## initially bare monoclinic HfO2(-111), then modified (O replaced by 2 Br: 0.8 per nm²), recoil ejection of HfBr from the surface, kick along the outward normal to the group HfBr as a whole with ligands that it shared with its neighbours, which has 6 Hf-O and 1 Br-Hf bonds to the surface and whose Hf lies 2.67 Å below the highest atom, 1.31 nm² cell at 0 K
r2SCAN molecular dynamics results
remark: not checked against measurements; it probably comes clear as an ion, and the cost of making it neutral is counted
outward E_kin of HfBrO2 after escape (estimate for 20.61 eV recoil): 0.87 eV